Simulation summary

compound  system  theory  remark  E_frag (3 + 2 atoms, fragments adsorbed) [eV]
Cu_5 cluster on the clean GaAs(110) surface  most favorable adsorption geometry found, cluster unreacted with the surface  r2SCAN+rVV10  this method missed its lab check; may include a change of the surface itself; an atom lies within the surface; includes a change of depth between the clusters  0.92
α-MoO3(010)-supported W_5 cluster (bare support)  most favorable adsorption geometry found, cluster unreacted with the surface  r2SCAN+rVV10  this method missed its lab check; may include a change of the surface itself; an atom lies within the surface; includes a change of depth between the clusters; a much lower form may have been missed; rests on an intact structure that is metastable against reacting with the surface  -0.22